First-principles data

Ge_Si-F_i in 4H-SiC (4H polytype, charge -1, on the Si site with 4 C at 1.88 to 1.89 Å, atom: C with 3 Si at 1.83 to 1.93 Å, 1 Ge at 1.98 Å and 1 F at 2.27 Å, 2.0 Å from the defect) was studied in HSE06 ΔSCF on r2SCAN geometries (remark: such values missed their lab check), where its core-level C 1s binding-energy shift (relative to the same site in the perfect crystal) equals -0.55 eV and its core-level C 1s binding-energy shift (relative to the mean over C's sites in the perfect crystal) equals -0.58 eV.
Ca on Ga's site next to In on Ga's site in wurtzite GaN (P63mc) (charge +1, spin 1, about Cs symmetry, nucleus: Ga with 4 N at 1.92 to 1.96 Å, 1.96 Å from the atom with the most spin, mean of 2 alike) was studied in HSE06 (remark: the isotropic part lacks core polarization), where its isotropic ⁶⁹Ga hyperfine coupling a equals -49.5 MHz and its axial ⁶⁹Ga hyperfine coupling b (A∥ = a + 2b) equals 0.85 MHz.
Within CCSD(T)//ωB97X-D3(BJ), gaseous BCl2(OtBu) (name: (tert-butoxy)dichloroborane) (remark: not checked against measurements) is found to have a vertical ionization energy of 11.07 eV and an adiabatic ionization energy of 10.29 eV.
Mo3Si (Pm-3n, No. 223) (Cr3Si-type, uniaxial tension along [111], other stress components relaxed) was studied in RPBE (remark: the same calculation in r2SCAN missed its lab check), where its ideal tensile strength (first peak of the true stress) equals 28.5 GPa.
Cl_O-Ga_Al in corundum (Al2O3) (charge state +1) was studied in r2SCAN (remark: such values missed their lab check), where its initial-state O 1s binding-energy shift from the perfect crystal (one atom 2.1 Å from the defect's centre, the 3rd highest in value of 3 sorts there) equals 0.41 eV, its initial-state O 1s binding-energy shift from the perfect crystal (one atom 2.1 Å from the defect's centre, the 2nd highest in value of 3 sorts there) equals 0.50 eV, its initial-state O 1s binding-energy shift from the perfect crystal (mean over 2 atoms 2.1 Å from the defect's centre, the highest in value of 3 sorts there) equals 0.77 eV, its initial-state O 1s binding-energy shift from the perfect crystal (one atom 2.8 Å from the defect's centre) equals 0.50 eV, its initial-state O 1s binding-energy shift from the perfect crystal (one atom 2.9 Å from the defect's centre) equals 0.83 eV and its initial-state O 1s binding-energy shift from the perfect crystal (mean over 2 atoms 3.3 Å from the defect's centre) equals 0.45 eV.
The reaction Si-N + HBr → Si-Br + H-N of one molecule with one Si-N bond in silicon-rich a-SiN:H ([H] = 13 at.%, cell composition Si52N56H16) (arithmetic mean across 3 typical bonds) was studied in r2SCAN+rVV10 (remark: this method missed its lab check on reaction energies; the glass is a bond-switching model; many such bonds gave no path; at some sites the attacked bond doesn't fully break), where its reaction energy (from the free gas and the empty glass, negative if favourable) equals 0.14 eV.
Cl_Se in MgZnSe2 (P-4m2, No. 115) (atomically ordered alloy, each species in equilibrium with its pure elemental phase) was studied in r2SCAN+rVV10 with HSE06 band edges (remark: not checked against measurements), where its formation energy with Fermi level in mid gap equals -0.59 eV and its most stable charge with Fermi level in mid gap equals 1 e.
Hf on Al's site next to interstitial N in wurtzite AlN (P63mc) (charge -2, atom: Hf with 5 N at 2.07 to 2.12 Å, part of the defect) was studied in PBEsol ΔSCF on r2SCAN geometries (remark: such values missed their lab check, which had only other elements; the frozen core may make Hf's shifts 10 to 20% too large), where its core-level Hf 4f binding-energy shift (relative to Hf on Al's site at charge +1) equals -2.28 eV.
Within RPBE ΔSCF on r2SCAN+rVV10 geometries, a surface Co atom (bonded to 9 Co, and to Al of the adsorbate; 0.1 Å above the adsorbate-free surface's top heavy atom; one of 2 alike) beside intact adsorbed AlEt3 on clean Co(0001) (surface coverage 1.19 nm⁻²) (remark: its lab check passed, but had no case like this; partly dissociated, with a bond stretched by over 18%; at best metastable, as a reacted form is lower; about the mean of a spin-split line) is found to have a core-level Co 2p3/2 binding-energy shift (relative to the substrate's own line) of -0.13 eV.
adsorbed CF2CCHC(CF2)OH on θ-CuAl2(101) with mixed Al/Cu termination was studied in detailed balance with unit sticking on RPBE//rev-vdW-DF2 (remark: the same calculation in rev-vdW-DF2 missed its lab check on binding energies), where its log10 of the desorption rate constant in s⁻¹ (200 °C) equals 10.2, its log10 of the desorption rate constant in s⁻¹ (300 °C) equals 11.8 and its log10 of the desorption rate constant in s⁻¹ (400 °C) equals 12.8.
Within one-shot HSE06 on r2SCAN+rVV10 orbitals and geometries, a free-standing (100) film of 8 cation layers cut from tetragonal (P42/nmc) Hf0.5Zr0.5O2 (indexed on a 3.6 × 3.6 × 5.2 Å cell, Hf and Zr in alternate planes, with 3 H2O taken up on each face per 37 Å² cell) (remark: the same calculation in r2SCAN+rVV10 missed its lab check; the bare film is only metastable; it may have no barrier to the lower form; only metastable) is found to have an energy change from the bare film (per H2O taken up, negative if favorable) of -1.332 eV.
A C atom (in a molecule with no bond to the surface; bonded to 2 H, N and C) of intact adsorbed HNEtMe on α-cristobalite SiO2(101) with 4.9 single silanols per nm² (coverage 0.61 per nm²) was studied in PBEsol ΔSCF on r2SCAN+rVV10 geometries (remark: not checked against measurements; at best metastable, as a reacted form is lower), where its core-level C 1s binding-energy shift (relative to C bonded to 2 H, N and C in gaseous HNEtMe) equals 0.26 eV.
A Ga atom (bonded to 5 O; to 4 O without the defect; 3.83 Å from the defect) at an O vacancy with one H 2.5 Å away (charge -1; as H on metal; the missing O was bonded to 1 Ga and 3 Zn; the metals nearest to the vacant site are Ga at 1.6 Å, Zn at 1.6 Å, Zn at 1.7 Å, Zn at 2.5 Å and Ga at 3.2 Å) in amorphous GaZnO_x (Ga/Zn = 1/5) was studied in LAK on r2SCAN geometries (remark: such values missed their lab check; a learned potential made the glass; metals trap two of the electrons, and in HSE06 such forms are almost never as stable as charge +1; the sign means little, as η is near 1), where its quadrupole coupling C_Q of ⁷¹Ga equals -6.5 MHz.
A Zn atom (with a share of the trapped electrons; neighbours O at 1.99, 2.00 and 2.02 Å; nearest metal Ga at 2.44 Å; 1.86 Å from the defect) at an O vacancy with one H 3.4 Å away (charge -1; as H on metal; the missing O was bonded to 3 In and 1 Ga; the metals nearest to the vacant site are Ga at 1.5 Å, Zn at 1.9 Å, Ga at 2.2 Å, Zn at 3.2 Å and Ga at 3.3 Å) in InGaZnO4 in the amorphous phase was studied in r2SCAN (remark: not checked against measurements; a learned potential made the glass; metals trap two of the electrons, and in HSE06 such forms are almost never as stable as charge +1; without the cell's charged background, about 0.2 eV higher per unit of positive charge; with the core hole its sign may differ), where its initial-state Zn 1s binding-energy shift (relative to its element's mean in the defect-free film) equals 0.41 eV and its initial-state Zn 1s binding-energy shift (relative to the same atom without the defect) equals 0.50 eV.
one Li atom on free-standing monolayer 1H-MoS2 with one S vacancy in the upper face, at 6% biaxial tension was studied in rev-vdW-DF2 on r2SCAN+rVV10 geometries (remark: not checked against measurements), where its barrier to pass through the sheet from where it lands (from above) equals 2.21 eV and its barrier to pass through the sheet from where it lands (from below) equals 2.31 eV.
A surface O atom (bonded to 3 Hf, and to W of the adsorbate; 1.0 Å below the adsorbate-free surface's top heavy atom) beside intact adsorbed W(NtBu)2(NMe2)2 on hydroxylated monoclinic HfO2(-111) surface (2.3 terminal OH/nm², 2.3 bridging OH/nm²) (surface coverage 0.57 nm⁻²) was studied in PBEsol ΔSCF on r2SCAN+rVV10 geometries (remark: its lab check passed, but had no case like this; at best metastable, as a reacted form is lower), where its core-level O 1s binding energy (from the vacuum level of the adsorbate-free surface, calibrated to one measured line) equals 535.32 eV and its core-level O 1s binding-energy shift (relative to the substrate's own line) equals -0.03 eV.